Hf2CO in P4/mmm; r2SCAN (remark: without LO-TO splitting); maximum zone-center phonon frequency (no LO-TO splitting): 539 cm^-1
K₂ScBO₄ in I4̄; SevenNet-0 (machine-learned potential); frequency of the lowest Γ-point optical mode (negative values denote imaginary frequencies): 47.58 cm^-1
Sc2TiTe4 in Cmmm; PBEsol; magnetic moment per atom: 0.14 μB per atom
Ba₂PdSe in R3̄m; r2SCAN (remark: without LO-TO splitting); maximum zone-center phonon frequency (no LO-TO splitting): 120 cm^-1